Computed values

Calculations on the band of the Si-H stretch of SiH2 bonded to two O (2 modes per cell) at the reacting site after the step O-SiH2(NHtBu)* + H2O → O-SiH2(OH)* + tBuNH2 (earlier: SiH2(NHtBu)2 binds at O-H and loses NHtBu as tBuNH2) on InGaZnO4 (amorphous, surface OH: 6.9 nm⁻²) (lateral cell size 1.2 nm²) with r²SCAN+rVV10 (remark: one small patch, and a learned potential made the glass; the product may have lower forms) yield a mean bond length ⟨r⟩ of the stretching bonds of 1.481 Å and a bond-projected interatomic force constant in Cartesian coordinates of 16.6 eV/Å².

With RPBE//rev-vdW-DF2, we obtain for the reaction RhCl(CO)2* → Rh(CO)2* + Cl* on Al/Rh-terminated RhAl(110) precovered with 3.0 CH3CH(CH2)CH3 per nm² (1.01 nm² cell) (remark: the clean surface's value is doubtful; the top lies below the separated reactants or products) a TS energy shift, covered minus clean surface, gas-referenced of 0.89 eV.

With rev-vdW-DF2, we obtain for TiSi2(131) (C54 structure) with mixed Si/Ti termination and subsurface interstitial N (axes a < b < c, the most weakly bound atom of an adsorbed layer of 9.5 N atoms/nm² (7 per cell), with the others left on the surface, most stable site up to 2.15 Å deep) (remark: the layer reconstructs the surface, and other reconstructions may be lower) a h_N above the clean-surface top atomic plane of -0.34 Å, a minimum N–Si interatomic distance of 1.76 Å, a minimum N–Ti interatomic distance of 2.07 Å, a r(N···N) to the closest other N in the layer of 2.69 Å and a net Bader charge of N of -2.02 e.

With HSE, we obtain for a La-for-Zn substitution (La_Zn) in MgSe4Zn3 (P-43m) (alloy with an ordered atomic arrangement) (remark: this method missed its lab check) a max. stable charge state q of 1 e and a q_min (lowest stable charge state) of 0.00 e.

With r²SCAN+rVV10//rev-vdW-DF2, we obtain for the reaction Ir(MeCp)(chd)* → Ir(MeCp)* + chd* on Ir(211) precovered with 7.7 O per nm² (1.82 nm² cell, chd: 1,3-cyclohexadiene) (remark: the same calculation in rev-vdW-DF2 missed its lab check on clean surfaces' barriers; an adsorbate's ring lies on the surface, and has nearly left its metal; an adsorbed state may be short-lived; the barrier may be far too high, as the path may not begin at the reactant's lowest pose; DFT didn't follow the whole path) a forward barrier Ea,fwd, referenced to the adsorbed reactant of 1.24 eV.

Calculations on HMDS on bare Cu(100) (molecular adsorption, coverage 0.99 nm⁻²) with r²SCAN+rVV10 (remark: this method missed its lab check) yield an adsorption energy E_ads (negative = exothermic) of -0.87 eV.

Calculations on adsorption system of Si2H6 on hydroxylated HfO2(001) (monoclinic phase), 7.6 bridging OH nm^-2 (molecular adsorption, coverage 0.95 nm⁻²) with rev-vdW-DF2//r²SCAN+rVV10 (remark: not checked against measurements) yield an adsorption energy E_ads (negative = exothermic) of -0.41 eV.

Calculations on the surface step WBr5* + B* → WBr4* + BBr* on the (110) face of tungsten with rev-vdW-DF2 (remark: this method puts whole depositions too far uphill) yield an energy of reaction with all species adsorbed separately of -0.36 eV.